Computed values

At the r2SCAN+U+rVV10 level, monoclinic Mn4SiO7TeCl2 (P21/m) shows a 5s orbital population per Te atom (occupied states) of 1.4, a barycentre of the filled part of the Te 5s band referenced to the valence band edge Ev of -9.47 eV, a 5p orbital population per Te atom (occupied states) of 1.9, a barycentre of the filled part of the Te 5p band referenced to the valence band edge Ev of -5.20 eV, a 3p orbital population per Cl atom (occupied states) of 5.6 and a barycentre of the filled part of the Cl 3p band referenced to the valence band edge Ev of -2.62 eV.